SiO<sub>2</sub>, Si primary knock-on atom (PKA), α-quartz structure, bonded to 4 O, 180-atom cell at 0 K, kicked along [-0.76 1 -0.24 0.7], 9° from pointing at a bonded neighbour, on a line that passes 0.2 Å from the O atom 1.6 Å ahead, one trajectory after a recoil of 29.7 eV | HSE06 on r2SCAN geometries (remark: not checked against measurements) | stored energy E<sub>stored</sub> of the displacement damage after structural relaxation 9.42 eV
AlN (space group P6<sub>3</sub>mc), N primary knock-on atom (PKA), wurtzite structure, bonded to 4 Al, 192-atom cell at 0 K, kicked along [-0.79 -0.21 1 -0.34], 40° from pointing at a bonded neighbour, on a line that passes 1.2 Å from the Al atom 1.5 Å ahead, one trajectory after a recoil of 29.7 eV | r²SCAN (remark: not checked against measurements) | stored energy E<sub>stored</sub> of the displacement damage after structural relaxation 9.41 eV
HfO2, recoiling O atom, monoclinic baddeleyite structure, axes a < b < c, β = 99°, bonded to 4 Hf, 192-atom cell at 0 K, kicked about 3° off the line of one of its bonds, towards that neighbour, 3° from pointing at a bonded neighbour, 53° from the c axis, on a line that passes 0.1 Å from the Hf atom 2.1 Å ahead, one trajectory after a recoil of 35.7 eV | RPBE on r2SCAN geometries (remark: not checked against measurements) | stored energy E<sub>stored</sub> of the displacement damage after structural relaxation 4.78 eV
Si<sub>3</sub>N<sub>4</sub>, N primary knock-on atom (PKA), β-Si3N4 structure, on a threefold axis, bonded to 3 Si, 182-atom cell at 0 K, kicked along [-0.01 0.26 -0.26 -1], 64° from pointing at a bonded neighbour, on a line that passes 1.5 Å from the N atom 2.4 Å ahead, one trajectory after a recoil of 17.2 eV | r²SCAN (remark: not checked against measurements) | stored energy E<sub>stored</sub> of the displacement damage after structural relaxation 8.38 eV
Al<sub>2</sub>O<sub>3</sub>, Al primary knock-on atom (PKA), corundum structure, bonded to 6 O, 190-atom cell at 0 K, kicked about 3° off [0001], 46° from pointing at a bonded neighbour, on a line that passes 0.1 Å from the Al atom 2.6 Å ahead, one trajectory after a recoil of 27.1 eV | RPBE on r2SCAN geometries (remark: not checked against measurements) | stored energy E<sub>stored</sub> of the displacement damage after structural relaxation 2.31 eV
Ge (space group Fd-3m), recoiling Ge atom, bonded to 4 Ge, 144-atom cell at 0 K, kicked along [-1 -0.52 -0.09], 43° from pointing at a bonded neighbour, on a line that passes 1.2 Å from the Ge atom 3.8 Å ahead, one trajectory after a recoil of 17.2 eV | HSE06 on r2SCAN geometries (remark: not checked against measurements) | stored energy E<sub>stored</sub> of the displacement damage after structural relaxation 6.32 eV
MgO (space group Fm-3m), Mg primary knock-on atom (PKA), bonded to 6 O, 184-atom cell at 0 K, kicked along [0.39 -0.47 -1], 32° from pointing at a bonded neighbour, on a line that passes 1.1 Å from the O atom 1.8 Å ahead, one trajectory after a recoil of 61.6 eV | RPBE on r2SCAN geometries (remark: not checked against measurements) | stored energy E<sub>stored</sub> of the displacement damage after structural relaxation 9.71 eV
SiC (space group P6<sub>3</sub>mc), Si primary knock-on atom (PKA), 4H polytype, on one of the polytype's inequivalent sites, bonded to 4 C, 192-atom cell at 0 K, kicked about 3° off the line of one of its bonds, towards that neighbour, 3° from pointing at a bonded neighbour, 109° from the c axis, on a line that passes 0.1 Å from the C atom 1.9 Å ahead, one trajectory after a recoil of 22.6 eV | r²SCAN (remark: not checked against measurements) | stored energy E<sub>stored</sub> of the displacement damage after structural relaxation 6.51 eV
SiGe (space group F-43m), Si primary knock-on atom (PKA), bonded to 4 Ge, 144-atom cell at 0 K, kicked about 3° off [-1-1-1], 68° from pointing at a bonded neighbour, on a line that passes 2.1 Å from the Ge atom 4.1 Å ahead, one trajectory after a recoil of 9.95 eV | HSE06 on r2SCAN geometries (remark: not checked against measurements) | stored energy E<sub>stored</sub> of the displacement damage after structural relaxation 7.22 eV
GaAs (space group F-43m), As primary knock-on atom (PKA), bonded to 4 Ga, 144-atom cell at 0 K, kicked along [-0.2 -1 -0.57], 29° from pointing at a bonded neighbour, on a line that passes 1.2 Å from the Ga atom 2.1 Å ahead, one trajectory after a recoil of 22.6 eV | PBEsol on r2SCAN geometries (remark: not checked against measurements) | stored energy E<sub>stored</sub> of the displacement damage after structural relaxation 2.29 eV
C (space group Fd-3m), C primary knock-on atom (PKA), bonded to 4 C, 184-atom cell at 0 K, kicked along [-1 -0.32 -0.49], 54° from pointing at a bonded neighbour, on a line that passes 0.4 Å from the C atom 2.9 Å ahead, one trajectory after a recoil of 42.8 eV | HSE06 on r2SCAN geometries (remark: not checked against measurements; run without spin, though a magnetic state lies lower) | stored energy E<sub>stored</sub> of the displacement damage after structural relaxation 21.40 eV